DFT results

ZnAu2LaGe2 (P-3m1, trigonal) by SevenNet-0 (machine-learned potential) (remark: doubtful: it relaxed to a cell whose proportions differ from the given one's by over 8%) → enthalpy of formation -0.5 eV per atom
SnGe3Si6 (Imm2), +1.5% biaxial strain in the (100) plane by r²SCAN → lowest optical-branch frequency at the BZ center (negative for an imaginary mode) 60.49 cm^-1
W3Ti (Immm, orthorhombic) by SevenNet-0 (machine-learned potential) → volume per atom 16 A^3/atom
MgGeP2O8 (C2/m, monoclinic), [001] axis strained uniaxially by -2% by r²SCAN (remark: without LO-TO splitting) → highest optical phonon frequency at Γ 1256 cm^-1